{"compound": "Si7C5", "space_group": "Pm", "system": "neutral C vacancy (V_C) (site 1 of 5), 48 atoms per supercell", "method": "DFT-PBEsol", "DOS near E_F (about ±0.4 eV) [states/eV per atom]": 0.169}
{"compound": "Ga2Al2P3As", "space_group": "C2", "system": "neutral Al vacancy, 32-atom cell, from the pure elements", "method": "DFT-HSE06", "remark": "doubtful: it includes the strain energy of another functional's geometry", "formation energy [eV]": 5.6}